First-principles data

| Formula | Symmetry | Case | Method | Remark | Result |
|---|---|---|---|---|---|
| HfZrO4 | P21 | La on Hf's site, an ordered alloy | DD-RSH-CAM | less sure for a partly filled d or f shell; this method missed its lab check | transition level ε(+/-) measured from the VBM 1.62 eV |
| Co_i in amorphous Nb2O5 | - | mean of per-cell minimum-energy sites | r²SCAN+rVV10 on r²SCAN geometries | not checked against measurements; a learned potential made the glass; an electronic state is unsure | transition level ε(2+/+) measured from the VBM 2.81 eV |